Computed values

h-yttrium indate was studied in LDA (remark: doubtful: it includes the strain energy of another functional's geometry), where its formation energy equals -3.0 eV/atom.

Within r2SCAN, NbW3Mo8 (space group Cmmm) is found to have a formation energy of 0.0 eV/atom.